| crystal | symmetry | system | functional | V/N [Å^3/atom] |
|---|---|---|---|---|
| BiPtNi | P-3m1, #164 | - | r2SCAN+rVV10 | 19.6 |
| Cu2Hg0.5Mn0.5GeS4 | Pmn21, #31 | random solid solution | r2SCAN | 19.4 |
| (In0.104Lu0.896)2O3 | Ia-3, #206 | random solid solution | r2SCAN | 13.8 |
| CdSSe (11.4% Se) | P63mc, #186 | random solid solution | r2SCAN+rVV10 | 25.4 |